r²SCAN+rVV10 with HSE06 band edges gives a PdS2/ZrSSe heterobilayer a conduction band lineup (PdS2 measured from ZrSSe) of 0.898 eV.
r²SCAN+rVV10 predicts that Cu(111) on Pb-ended PbTiO3(100) (tetragonal perovskite structure) (remark: this method failed a lab check: a work of adhesion's change between two substrates) has an interfacial work of separation of 0.820 J m-2, a work of adhesion (limited to the metal's work of cohesion) of 0.822 J m-2 and a Young–Dupré contact angle of 124 degrees.
r²SCAN+rVV10 predicts that the rhombohedral Sb2Te3 (0001)/rhombohedral RbErO2 (10-14) interface has an interfacial work of separation of 0.328 J m-2, a shortest nearest-neighbour distance across the interface of 3.32 Å and an interface dipole of 0.898 eV.
r²SCAN+rVV10 predicts that the tetragonal Nd2O2Te (102)/cubic SrTiO3 (100) interface has an interfacial work of separation of 1.77 J m-2, a shortest nearest-neighbour distance across the interface of 1.87 Å and an interface dipole of -0.804 eV.